Calculated properties

crystal & case & functional & remark & isotropic ⁶⁹Ga hyperfine coupling [MHz] & principal ⁶⁹Ga hyperfine value (smallest in size) [MHz] & principal ⁶⁹Ga hyperfine value (middle in size) [MHz] & principal ⁶⁹Ga hyperfine value (largest in size) [MHz] \\
\hline
amorphous Ga2O3 & Ga atom (neighbours O at 1.84, 1.86, 1.86, 1.94 and 2.10 Å; nearest metal Ga at 2.87 Å; 4.7 Å from the defect) at an O vacancy holding one H (charge 0; as H on metal; the missing O was bonded to 3 Ga; nearest metals Ga at 1.4 Å, Ga at 1.8 Å, Ga at 2.6 Å, Ga at 3.4 Å and Ga at 3.5 Å) & HSE06 on r²SCAN geometries & not checked against measurements; a learned potential made the glass; this method's Ga and In couplings were 30 to 70% too small in two measured radicals; the isotropic part lacks core polarization; this form is never the stable one in HSE06 & 58.2 & 55.3 & 55.5 & 63.7 \\
amorphous phase of InGaZnO$_{4}$ (270 K/ps quench) & Ga atom (neighbours O at 1.84, 1.85, 1.87 and 1.88 Å; nearest metal Ga at 3.07 Å; 3.31 Å from the defect) at an O vacancy (charge +1; the missing O was bonded to 2 In and 1 Ga; nearest metals In at 1.1 Å, In at 2.4 Å, Ga at 2.9 Å, Ga at 3.3 Å and Zn at 3.7 Å) & LAK on r²SCAN geometries & not checked against measurements; a learned potential made the glass; the structure isn't a minimum in HSE06; the isotropic part lacks core polarization; this form is never the stable one in HSE06 & 38.5 & 37.1 & 38.1 & 40.3 \\
amorphous Ga-Zn mixed oxide with a molar Ga-to-Zn ratio of 5:1 & Ga atom (neighbours O at 1.81, 1.84, 1.85 and 1.91 Å; H at 2.04 Å; nearest metal Zn at 3.04 Å; 2.04 Å from the defect) at interstitial H (charge 0; as H on metal; nearest metals Ga at 2.0 Å, Ga at 2.1 Å, Ga at 2.3 Å, Ga at 2.5 Å and Ga at 3.0 Å) & HSE06 on r²SCAN geometries & a learned potential made the glass; this method's Ga and In couplings were 30 to 70% too small in two measured radicals; the isotropic part lacks core polarization; this form is never the stable one in HSE06 & -131 & -121 & -134 & -137 \\
amorphous In-Ga-Zn oxide (In:Ga:Zn = 1:2:1) & Ga atom (neighbours O at 1.85, 1.85 and 1.86 Å; nearest metal Zn at 3.05 Å; 1.82 Å from the defect) with the most spin in its sphere at an O vacancy (charge +1; the missing O was bonded to 1 In, 2 Ga and 1 Zn; nearest metals Ga at 1.8 Å, Zn at 2.3 Å, Ga at 2.4 Å, In at 2.5 Å and Ga at 3.6 Å) & HSE06 on r²SCAN geometries & not checked against measurements; a learned potential made the glass; this method's Ga and In couplings were 30 to 70% too small in two measured radicals; the isotropic part lacks core polarization; this form is never the stable one in HSE06 & 2071 & 1998 & 1999 & 2216 \\
amorphous Ga-Zn mixed oxide with a molar Ga-to-Zn ratio of 1:1 & Ga atom (neighbours O at 1.82, 1.83, 1.83 and 1.88 Å; nearest metal Ga at 3.03 Å; 2.47 Å from the defect) at interstitial H (charge 0; as H on metal; nearest metals Zn at 1.8 Å, Zn at 1.9 Å, Ga at 2.5 Å, Ga at 3.2 Å and Zn at 3.5 Å) & LAK on r²SCAN geometries & a learned potential made the glass; the structure isn't a minimum in HSE06; the isotropic part lacks core polarization; this form is never the stable one in HSE06 & -36.7 & -36.1 & -36.6 & -37.6 \\
amorphous In-Ga-Zn oxide (In:Ga:Zn = 1:3:6) & Ga atom (neighbours O at 1.83, 1.87, 1.91 and 1.97 Å; nearest metal Zn at 3.14 Å; 4.42 Å from the defect) at an O vacancy (charge +1; the missing O was bonded to 2 Ga and 1 Zn; nearest metals Ga at 1.7 Å, Ga at 1.7 Å, Zn at 2.0 Å, Zn at 3.1 Å and Zn at 3.5 Å) & HSE06 on r²SCAN geometries & not checked against measurements; a learned potential made the glass; this method's Ga and In couplings were 30 to 70% too small in two measured radicals; the isotropic part lacks core polarization; this form is never the stable one in HSE06 & 146 & 140 & 141 & 155 \\
amorphous In-Ga mixed oxide with a molar In-to-Ga ratio of 1:5 & Ga atom (neighbours O at 1.81, 1.84 and 1.87 Å; nearest metal Ga at 2.80 Å; 1.69 Å from the defect) with the most spin in its sphere at an O vacancy (charge +1; the missing O was bonded to 3 Ga; nearest metals Ga at 1.7 Å, Ga at 1.9 Å, Ga at 2.3 Å, In at 3.5 Å and Ga at 3.7 Å) & HSE06 on r²SCAN geometries & not checked against measurements; a learned potential made the glass; this method's Ga and In couplings were 30 to 70% too small in two measured radicals; the isotropic part lacks core polarization; this form is never the stable one in HSE06 & 1222 & 1152 & 1156 & 1357 \\
amorphous 1:4:1 indium-gallium-zinc oxide & Ga atom (neighbours O at 1.86, 1.86, 1.93, 1.95 and 1.98 Å; nearest metal In at 2.99 Å; 2.12 Å from the defect) at an O vacancy (charge +1; the missing O was bonded to 1 In and 3 Ga; nearest metals Ga at 1.8 Å, Ga at 2.1 Å, Ga at 2.5 Å, In at 2.5 Å and Ga at 3.2 Å) & LAK on r²SCAN geometries & not checked against measurements; a learned potential made the glass; the isotropic part lacks core polarization; this form is never the stable one in HSE06 & -5.5 & 0.7 & -8.4 & -9.0 \\